Compound	System	Method	Remark	Quadrupole coupling C_Q of ¹¹⁵In [MHz]	Field-gradient asymmetry η
low-density a-InGaZnO4 (ρ = 4.75 g/cm³)	In atom (with a share of the trapped electrons; neighbours O at 2.10, 2.14 and 2.21 Å; nearest metal Zn at 2.63 Å; 4.96 Å from the defect) at interstitial H (charge -1; as a hydroxyl; nearest metals Zn at 2.4 Å, In at 2.7 Å, Ga at 3.0 Å, Zn at 3.4 Å and Zn at 4.0 Å)	HSE06 on r²SCAN geometries	such values missed their lab check, which had only other elements; a learned potential made the glass; metals trap two of the electrons, and in HSE06 such forms are almost never as stable as charge +1; includes a lasting rearrangement of the glass	-350	0.23